Al1 Ga5 In1 Sb7 [R3m, rhombohedral]; r²SCAN; calculated min. direct gap 0.284 eV
C4 Si3 Ti1 [Amm2, orthorhombic]; WC (remark: doubtful); conduction-band effective mass 0.54 m0
B4 Ga1 P4 Sb1 [Imm2, orthorhombic]; optB88-vdW (remark: doubtful: it includes the strain energy of another functional's geometry); formation energy from the elements -0.11 eV per atom
Al5 Ir1 Rh4 [P4/m, tetragonal]; LDA (remark: doubtful: it includes the strain energy of another functional's geometry); formation energy from the elements -1.05 eV per atom